At the r²SCAN level, AlScTe₃ [No. 11] shows a lowest zone-centre optic mode frequency (negative when imaginary) of 32.31 cm-1.